When a V_Mg⁰ center in MgPtTe (F-43m) (24-atom cell, from the pure elements) is calculated with PET-OMAD-S (machine-learned potential), the defect formation energy is 1.65 eV.

We ran r²SCAN+rVV10 on Re at the Se position (site 2 of 2) in 3R-GaSe (1/14 substitution) and found that its net magnetic moment of the simulation cell (spin only) is 3 μ_B.